Simulation summary

CsK₃Se₂ in P4̄m2, No. 115 / r²SCAN / frequency of the lowest Γ-point optical mode (negative values denote imaginary frequencies) 52.53 cm⁻¹ / directionally averaged lattice thermal conductivity κL at room temperature 0.792 W m-1 K-1 / phonon thermal conductivity κph in the plane normal to c at room temperature 0.875 W m-1 K-1 / lattice contribution to the c-axis thermal conductivity at room temperature 0.625 W m-1 K-1 / direction-averaged lattice contribution to the thermal conductivity at room temperature with every element isotopically pure 0.793 W m-1 K-1
dimanganese nitride in Pnnm, No. 58 / GGA-PBEsol / average volume per atom 9.3 Å³ per atom
ScPdAs in F-43m / DFT-LDA / ΔEf -1.10 eV per atom
K2PtCl6-type rubidium hexachlorotitanate / HSE / calculated energy band gap 3.60 eV